{"formula": "Li2MnCl4", "sg": "I-42m", "case": "+2.4% equibiaxial strain in (001), other strain components zero", "xc": "DFT (LDA)", "calculated bandgap [eV]": 2.4}
{"formula": "CsCl-type PuTe", "xc": "DFT (LDA)", "magnetic moment per atom [μ_B/atom]": 2.9}
{"formula": "Ti5WCu4", "sg": "P4/mmm", "xc": "DFT-r2SCAN", "calculated bandgap [eV]": 0.0}
{"formula": "LiScRhSb", "sg": "F-43m", "xc": "SevenNet-0 (machine-learned potential)", "polycrystalline P-wave velocity [km s⁻¹]": 4.543, "polycrystalline transverse sound velocity [km s⁻¹]": 1.688, "θD^el [K]": 222.8}
{"formula": "Sc2GeO5", "sg": "C2/c", "case": "uniaxially strained by -2% along [010]", "xc": "WC", "CBM effective mass [m₀]": 1.07}
{"formula": "NaBaHfNbO6", "sg": "F-43m", "xc": "DFT-r2SCAN", "ρ [g/cm^3]": 6.523, "average nearest-neighbor distance ⟨dNN⟩ [Å]": 2.177, "cell parameter a [Å]": 8.130, "average Ba-site bond length (12 nearest neighbors) [Å]": 2.875}
{"formula": "Nb5Se2", "sg": "I4/mmm", "xc": "HSE06+D3(BJ)", "formation energy per atom [eV atom⁻¹]": -0.6}
{"formula": "Ti8Ni", "sg": "I4/mmm", "xc": "DFT-PBEsol", "mean density of states in a window of roughly ±0.2 eV centred on EF [states/eV per atom]": 1.701}
{"formula": "RbBr3", "sg": "R-3m", "case": "on the lattice of KBr3", "xc": "DFT-r2SCAN", "calculated Eg^dir [eV]": 2.678}
{"formula": "Cd6S2SeTe3", "sg": "P3m1", "xc": "DFT-PBEsol", "volume per atom [Å3/atom]": 30}
{"formula": "calcite-type InBO3", "case": "uniaxially strained by -2% along [1-100]", "measured": "unstrained InBO3 (calcite type, R-3c): band gap 5.3 eV (powder)", "xc": "DFT-r2SCAN", "calculated bandgap [eV]": 3.6}
{"formula": "CrIr2Ni9", "sg": "P4/mmm", "xc": "optB88-vdW", "remark": "doubtful: it includes the strain energy of another functional's geometry", "formation energy per atom [eV atom⁻¹]": 0.0}